First-principles data

Ir4Ta3Ti [P4/mmm] by DFT (r2SCAN) → formation energy -0.72 eV per atom